According to HSE06, hexagonal perovskite RbCoCl₃ (P6₃/mmc) has a magnetic moment per atom of 0.60 μB per atom.
At the TASK level, Na3Li3Zn2NiO6 (P31m) shows a magnetic moment per atom of 0.13 μB per atom.
According to PBEsol, rhombohedral KIrF₆(11-20) surface (R-3m) (11.4 Å thick) has a magnetic moment per atom of 0.25 μB per atom.
According to PBEsol, tetragonal YFeGe(1 0 0) surface (I4/mmm) (4.0 Å thick) has a magnetic moment per atom of 0.57 μB per atom.
According to BLYP, tetragonal Cu₄MnSe₄(0 0 1) surface (I-42m) (5.6 Å thick) has a magnetic moment per atom of 0.33 μB per atom.
According to HISS, MgIn2Ru3Co6C3 (C2/m) has a magnetic moment per atom of 0.52 μB per atom.
According to HISS, the (100) surface of FeIr2Pt (I-4m2) (7.6 Å film) has a magnetic moment per atom of 1.22 μB per atom.
At the SOGGA level, hexagonal U₃Fe₂PtGa₃ (P-6) shows a magnetic moment per atom of 0.27 μB per atom.
At the rMS-RPBEl level, perovskite GdCrO₃ (remark: not the ground state) shows a magnetic moment per atom of 2.00 μB per atom.
According to PBEsol, monoclinic MgMnF₄(0 1 0) surface (C2/c) (10.8 Å thick) has a magnetic moment per atom of 0.83 μB per atom.
According to PBEsol, cubic Mn₂FeAs(1 1 0) surface (F-43m) (8.0 Å thick) (remark: doubtful) has a magnetic moment per atom of 0.51 μB per atom.
At the r2SCAN level, the (11-20) surface of β-USi2 (P6/mmm) (4.0 Å film) shows a magnetic moment per atom of 0.73 μB per atom.
At the HSEsol level, orthorhombic Fe₂Pt₆Ni (Fmmm) shows a magnetic moment per atom of 1.16 μB per atom.
According to MS0, a freestanding sheet of monoclinic VPt₂S₄Te₂ (C2/m) (layer number N = 1) (remark: doubtful) has a magnetic moment per atom of 0.14 μB per atom.
At the optPBE-vdW level, rhombohedral AgMnSe₂ (R3m) (remark: not the ground state) shows a magnetic moment per atom of 0.94 μB per atom.
According to PBEsol, tetragonal EuFe₂Si₂(1 0 1) surface (I4/mmm) (7.3 Å thick) has a magnetic moment per atom of 1.87 μB per atom.
At the PBEsol level, Gd2Bi2S3O3 (Cm) shows a magnetic moment per atom of 1.40 μB per atom.
According to r2SCAN, monoclinic Ru₂Co₃ (C2/m) has a magnetic moment per atom of 1.51 μB per atom.
According to r2SCAN, a (110) film of PdNi4 (about 9 Å thick ({100} on the underlying cubic axes), with Au for the outermost Pd) has a magnetic moment per atom of 0.61 μB per atom.
At the HSE06 level, triclinic Gd₂Co₂B₃C (P1) shows a magnetic moment per atom of 2.06 μB per atom.
At the PBEsol level, the (010) surface of CeY3S6 (P21/m) (3.9 Å film) shows a magnetic moment per atom of 0.10 μB per atom.
According to optPBE-vdW, tetragonal RhPt₂Zn (I4/mmm) has a magnetic moment per atom of 0.11 μB per atom.
According to r2SCAN, the (10-10) surface of V2FePt6 (P-62m) (12.7 Å film) (remark: not the ground state) has a magnetic moment per atom of 0.62 μB per atom.
According to MVS, monoclinic VNbO₄ (C2/m) has a magnetic moment per atom of 0.33 μB per atom.